According to DFT-r2SCAN, a Ga atom (bonded to 4 O; 3.24 Å from the defect) at an O vacancy holding one H (charge -1; as H on metal; the missing O was bonded to 1 Ga and 3 Zn; nearest metals Zn at 1.7 Å, Ga at 1.8 Å, Zn at 2.1 Å, Zn at 2.1 Å and Ga at 3.4 Å) in amorphous In-Ga-Zn oxide (In:Ga:Zn = 1:3:6) (remark: such values missed their lab check; a learned potential made the glass; it may ionize in a larger cell; metals trap two of the electrons, and in HSE06 such forms are almost never as stable as charge +1) has a nuclear quadrupole coupling constant C_Q of ⁷¹Ga of 15.3 MHz and a ηQ of 0.57. According to DFT-r2SCAN, a Ga atom (bonded to 4 O at 1.81 to 1.87 Å) in amorphous In-Ga-O with In:Ga = 1:1 (defect-free, quenched sample 7) (remark: such values missed their lab check; a learned potential made the glass) has a nuclear quadrupole coupling constant C_Q of ⁷¹Ga of 17.4 MHz and a ηQ of 0.66.